Computed values

Formula	Case	Method	Remark	in-plane surface stress τ in the direction of the 5.04 Å cell vector (positive in tension) [N/m]	Surface stress perpendicular to the 5.04 Å cell edge (tensile positive) [N/m]	Magnitude of the shear component of the surface stress along the 5.04 Å axis [N/m]
a free-standing (101) film of 4 cation layers cut from polar orthorhombic (Pca21) Hf0.5Zr0.5O2	polar axis c, Hf and Zr in alternate planes, with 1 × (OH⁻ added on the positive face and H⁺ added on the negative face) per 37 Å² cell	r2SCAN+rVV10	not checked against measurements	0.21	4.87	1.60